Relaxed structures from a DFT study of AlI3 adsorbed on Al-terminated γ-TiAl(110) precovered with 3.7 CH3CH(CH3)O per nm²

They can include metastable forms and reference structures, such as a clean host or a free molecule. Learned potentials proposed many of the starting structures, and made any amorphous part.

A slab (Al49C15H35I3O5Ti36), relaxed in rev-vdW-DF2 with the first 48 atoms held:
143
Lattice="12.1905 0 0 -4.0635 11.2331 0 0 0 27.5" pbc="T T F"
Al 0 1.404 6
Al 4.064 1.404 6
Al 8.127 1.404 6
Al 0 4.212 6
Al 4.064 4.212 6
Al 8.127 4.212 6
Al 0 7.021 6
Al 4.064 7.021 6
Al 8.127 7.021 6
Al 0 9.829 6
Al 4.064 9.829 6
Al 8.127 9.829 6
Ti 2.032 0 7.404
Ti 6.095 0 7.404
Ti 10.159 0 7.404
Ti 2.032 2.808 7.404
Ti 6.095 2.808 7.404
Ti 10.159 2.808 7.404
Ti -2.032 5.617 7.404
Ti 2.032 5.617 7.404
Ti 6.095 5.617 7.404
Ti -2.032 8.425 7.404
Ti 2.032 8.425 7.404
Ti 6.095 8.425 7.404
Al 0 1.404 8.808
Al 4.064 1.404 8.808
Al 8.127 1.404 8.808
Al 0 4.212 8.808
Al 4.064 4.212 8.808
Al 8.127 4.212 8.808
Al 0 7.021 8.808
Al 4.064 7.021 8.808
Al 8.127 7.021 8.808
Al 0 9.829 8.808
Al 4.064 9.829 8.808
Al 8.127 9.829 8.808
Ti 2.032 0 10.212
Ti 6.095 0 10.212
Ti 10.159 0 10.212
Ti 2.032 2.808 10.212
Ti 6.095 2.808 10.212
Ti 10.159 2.808 10.212
Ti -2.032 5.617 10.212
Ti 2.032 5.617 10.212
Ti 6.095 5.617 10.212
Ti -2.032 8.425 10.212
Ti 2.032 8.425 10.212
Ti 6.095 8.425 10.212
Al -0.009 1.417 11.617
Al 8.141 1.409 11.616
Al 0.009 4.224 11.604
Al 4.063 4.188 11.628
Al 8.129 4.202 11.6
Al 4.071 7.026 11.614
Al 8.128 7.02 11.601
Al 0.005 7.058 11.63
Al 4.082 9.813 11.636
Al 8.113 9.82 11.616
Al 4.047 1.386 11.663
Al -0.013 9.846 11.674
Ti -2.023 5.628 12.896
Ti 2.048 5.643 12.908
Ti 6.117 5.603 12.907
Ti 1.889 0.002 13.007
Ti 10.176 2.833 13.008
Ti 6.115 8.406 13.036
Ti 2.136 11.221 13.026
Ti 6.095 11.225 13.01
Ti 1.985 2.805 13.062
Ti 6.106 2.768 13.055
Ti -2.093 8.443 13.065
Ti 2.063 8.461 13.093
Al 8.186 1.41 14.349
Al -0.05 1.42 14.429
Al 4.073 1.422 14.415
Al -0.007 4.238 14.425
Al 4.043 4.176 14.406
Al 8.091 4.177 14.382
Al 4.075 7.046 14.42
Al -0.052 7.068 14.411
Al 0 9.818 14.439
Al 8.088 9.821 14.45
Al 8.147 6.986 14.46
Al 4.136 9.846 14.474
O 4.243 5.601 15.649
O 3.814 0.027 15.675
O 8.293 5.515 15.714
O 0.149 5.683 15.694
H 2.116 5.677 16.35
H -2.239 11.112 16.26
H 9.97 4.568 16.468
H 6.092 5.721 16.578
C 2.805 0.014 16.755
H 2.634 2.166 16.773
C 1.118 5.766 16.806
H 1.327 7.932 16.835
H 6.773 1.288 16.944
C 9.125 5.148 16.881
C 5.041 5.604 16.89
H -2.079 7.076 16.897
H 5.215 3.439 16.982
H 2.326 10.109 17.025
H -1.081 9.126 17.092
H 1.017 3.648 17.233
H 4.631 7.726 17.185
I 10.916 1.793 17.336
H 7.868 3.417 17.284
I 7.595 9.164 17.345
O 4.312 10.365 17.393
C 2.812 1.34 17.481
C 0.994 7.112 17.493
C 4.837 4.275 17.592
C 9.654 6.364 17.6
C 4.62 6.779 17.748
C -0.97 10.067 17.653
H 3.768 4.114 17.793
C 8.297 4.283 17.81
C 0.895 4.608 17.753
H -0.038 7.303 17.808
C 2.953 10.55 17.827
C 6.693 0.801 17.929
H 3.768 1.516 17.994
H 0.052 10.124 18.049
H 2.002 1.354 18.226
H -0.108 4.634 18.201
H 7.482 4.876 18.249
H 3.611 6.622 18.153
H 8.858 6.868 18.161
Al 5.799 10.819 18.158
H 5.667 0.946 18.3
H -1.772 6.044 18.323
H 1.621 7.13 18.394
H -1.679 10.042 18.492
H 7.377 1.298 18.637
H 8.926 3.899 18.627
H 5.369 4.261 18.554
H 1.632 4.644 18.57
H 5.315 6.895 18.595
H 3.052 8.784 19.086
C 2.682 9.816 19.137
H 1.603 9.788 19.35
H 3.178 10.313 19.981
I 5.975 10.925 20.692

A slab (Al48C15H35O5Ti36), relaxed in rev-vdW-DF2 with the first 48 atoms held:
139
Lattice="12.1905 0 0 -4.0635 11.2331 0 0 0 27.5" pbc="T T F"
Al 0 1.404 6
Al 4.064 1.404 6
Al 8.127 1.404 6
Al 0 4.212 6
Al 4.064 4.212 6
Al 8.127 4.212 6
Al 0 7.021 6
Al 4.064 7.021 6
Al 8.127 7.021 6
Al 0 9.829 6
Al 4.064 9.829 6
Al 8.127 9.829 6
Ti 2.032 0 7.404
Ti 6.095 0 7.404
Ti 10.159 0 7.404
Ti 2.032 2.808 7.404
Ti 6.095 2.808 7.404
Ti 10.159 2.808 7.404
Ti -2.032 5.617 7.404
Ti 2.032 5.617 7.404
Ti 6.095 5.617 7.404
Ti -2.032 8.425 7.404
Ti 2.032 8.425 7.404
Ti 6.095 8.425 7.404
Al 0 1.404 8.808
Al 4.064 1.404 8.808
Al 8.127 1.404 8.808
Al 0 4.212 8.808
Al 4.064 4.212 8.808
Al 8.127 4.212 8.808
Al 0 7.021 8.808
Al 4.064 7.021 8.808
Al 8.127 7.021 8.808
Al 0 9.829 8.808
Al 4.064 9.829 8.808
Al 8.127 9.829 8.808
Ti 2.032 0 10.212
Ti 6.095 0 10.212
Ti 10.159 0 10.212
Ti 2.032 2.808 10.212
Ti 6.095 2.808 10.212
Ti 10.159 2.808 10.212
Ti -2.032 5.617 10.212
Ti 2.032 5.617 10.212
Ti 6.095 5.617 10.212
Ti -2.032 8.425 10.212
Ti 2.032 8.425 10.212
Ti 6.095 8.425 10.212
Al -0.004 1.404 11.611
Al 8.134 1.406 11.637
Al 0.01 4.207 11.598
Al 8.126 4.222 11.621
Al 4.074 6.989 11.632
Al 8.1 7.005 11.618
Al 0.008 7.054 11.583
Al 4.061 9.801 11.624
Al 8.106 9.805 11.614
Al 0.004 9.873 11.636
Al 4.065 1.427 11.66
Al 4.07 4.191 11.687
Ti 2.004 5.637 12.943
Ti -1.979 5.673 12.874
Ti 1.935 0 13.034
Ti 10.178 2.799 12.959
Ti 6.085 8.325 13.018
Ti -2.024 8.464 13.005
Ti 1.993 8.457 12.995
Ti 6.083 11.177 12.975
Ti 6.185 0.079 13.095
Ti 1.97 2.806 13.133
Ti 6.181 2.835 13.17
Ti 6.065 5.487 13.232
Al -0.094 1.381 14.347
Al 3.973 1.352 14.329
Al 8.47 4.272 14.277
Al 8.168 6.998 14.311
Al 8.069 9.783 14.336
Al 0.013 9.877 14.336
Al -0.062 4.23 14.419
Al 0.023 7.094 14.388
Al 4.033 9.844 14.355
Al 8.388 1.392 14.676
Al 3.703 4.176 14.671
Al 3.75 7.072 14.807
O 5.573 4.08 14.932
O -0.397 5.722 15.653
O 4.161 8.635 15.814
H 7.247 3.623 16.037
O 3.492 5.573 15.979
C 6.187 3.871 16.269
O 8.534 1.329 16.445
H 9.889 5.415 16.39
H -1.903 7.868 16.449
H 5.957 1.725 16.509
H 1.5 5.358 16.484
H 6.445 5.996 16.462
H 5.296 10.171 16.56
H 11.06 0.563 16.772
H 9.905 2.84 16.752
C -1.331 5.79 16.779
H 4.513 2.664 16.973
C 5.61 2.656 16.976
C 2.454 5.449 17.018
H 6.576 8.126 16.969
C 4.768 9.304 16.993
C 6.196 5.137 17.101
H 2.593 3.29 17.233
C -1.502 7.225 17.247
H 2.207 7.586 17.239
C 9.472 1.968 17.291
H 2.934 10.406 17.342
H -0.558 3.898 17.531
H 5.239 5.331 17.592
H -0.54 7.643 17.586
C 10.626 1.035 17.668
C 5.796 8.434 17.68
C 2.656 4.197 17.855
C -0.855 4.888 17.905
H 6.977 5.05 17.874
C 2.427 6.705 17.858
C 3.685 9.844 17.915
H 5.94 2.656 18.025
H -2.206 7.252 18.094
H 5.349 7.538 18.133
H 11.425 1.59 18.187
H 10.281 0.237 18.343
H 8.1 3.304 18.351
H 3.614 4.204 18.393
H -0.004 5.336 18.434
H 3.389 6.858 18.366
H 6.275 9.016 18.484
H 3.191 9.053 18.492
C 8.779 2.468 18.561
H 1.853 4.131 18.603
H -1.669 4.751 18.631
H 1.648 6.631 18.632
H 4.145 10.546 18.625
H 8.189 1.65 19.004
H 9.514 2.803 19.308
